DFT (PBE) gives Zr₅CuPb₃ [P6₃/mcm] (external pressure of 2 GPa) a volume per atom of 21.7 Å^3/atom.

PET-OMat-S+D3(BJ) (machine-learned potential) predicts that InAlAsSb [P3m1] (-0.5% uniaxial strain along [11-20]) has a lowest optical phonon frequency at Γ (imaginary shown as negative) of 34.25 1/cm.

WC gives TiTaSi₂ [Pmm2] an average DOS within approximately ±0.2 eV of the Fermi level of 0.569 states/eV per atom.

DFT (PBE) gives Ba₂HfVS₆ [P3̄m1] a net magnetization of 0.07 μB per atom.

MACE-MPA-0+D3(BJ) (machine-learned potential) gives GeSiS4 [I-4] (+1.2% uniaxial strain along [110]) a volume per atom of 22.4 Å^3/atom.

mBJ predicts that Hf₂ZrMoO₈ [Amm2] (remark: doubtful) has a conduction-band effective mass of 1.92 m_e.

rVV10 gives Sn₄Ge₂Se₃Te₃ [P2/m] (external pressure of 8 GPa) a volume per atom of 26.0 Å^3/atom.

DFT (LDA) predicts that fcc palladium has a density of 12.48 g/cm³, an average nearest-neighbor distance ⟨dNN⟩ of 2.715 Å, a unit-cell parameter a of 3.840 Å and an average Pd-site bond length (12 nearest neighbors) of 2.715 Å. In experiments on Pd (Fm-3m), the density is 12 g/cm³ (at STP) and a = 3.89 Å (fcc, 298 K).